DFT (r2SCAN) predicts that Zr2Pd2Cu (No. 127) has a permittivity at 633 nm (ε1) of 0.77 and a permittivity at 633 nm (ε2) of 17. DFT (r2SCAN) gives CaAu4In5 (No. 12) a permittivity at 633 nm (ε1) of -20 and a permittivity at 633 nm (ε2) of 23. DFT (r2SCAN) predicts that Ca2Cu3AgGe4 (No. 115) has a permittivity at 633 nm (ε1) of -11 and a permittivity at 633 nm (ε2) of 8.5. DFT (r2SCAN) gives WRhPt4 (No. 47) a permittivity at 633 nm (ε1) of -9.4 and a permittivity at 633 nm (ε2) of 42. DFT (r2SCAN) gives ScCu2Sn2 (No. 139) a permittivity at 633 nm (ε1) of -3.2 and a permittivity at 633 nm (ε2) of 20. DFT (r2SCAN) predicts that ScTiCu4ZnGa (No. 123) has a permittivity at 633 nm (ε1) of -0.09 and a permittivity at 633 nm (ε2) of 12. DFT (r2SCAN) predicts that YbPdSn (No. 189) has a permittivity at 633 nm (ε1) of -0.20 and a permittivity at 633 nm (ε2) of 21. DFT (r2SCAN) predicts that ScRhGe (P-62m) has a permittivity at 633 nm (ε1) of 5.1 and a permittivity at 633 nm (ε2) of 12. DFT (r2SCAN) predicts that ScCo2Sn (Fm-3m) has a permittivity at 633 nm (ε1) of 11 and a permittivity at 633 nm (ε2) of 17. r²SCAN+rVV10 gives CaCuBi (No. 194) a permittivity at 633 nm (ε1) of 18 and a permittivity at 633 nm (ε2) of 29. DFT (r2SCAN) predicts that BaCaPd2 (No. 166) has a permittivity at 633 nm (ε1) of -2.1 and a permittivity at 633 nm (ε2) of 10. DFT (r2SCAN) predicts that Ag3Mg2SnS6 (No. 12) has a permittivity at 633 nm (ε1) of 6.9 and a permittivity at 633 nm (ε2) of 2.1.